Crystal & Space group & System & Method & Remark & E$_{surf}$ [J m-2] \\
\hline
orthorhombic Y$_7$Pt$_2$Se$_2$ & #44 & (010) face, 15.1 Å thick film & HSE06 & doubtful: it includes the strain energy of another functional's geometry & 1.5 \\